r2SCAN+SOC gives Pb incorporated on the In sublattice (11-fold site) in In5 Pt1 Zr1 in P4/mmm (1 in 20) a near-Fermi-level density of states (DOS, window half-width ≈ 0.4 eV) of 0.432 states/eV per atom.